DFT results

PBEsol gives Sr3Pb5O8 (I4mm) a calculated band gap of 1.8 eV. MN15-L predicts that SnIn2Se2Te2 (I-4m2) (remark: doubtful) has a density of states within about 0.2 eV of the Fermi energy of 0.285 states/eV per atom. PBEsol gives CoNi₅ (No. 65) (in the unit cell of CoPd₅) a mean distance to the closest neighbouring atom of 2.649 Å and an average distance from the Ni site to its 12 nearest neighbors of 2.712 Å. HSE06+D3(BJ) predicts that CTe2 (Cmce) (at 6 GPa) has a calculated band gap of 0.0 eV.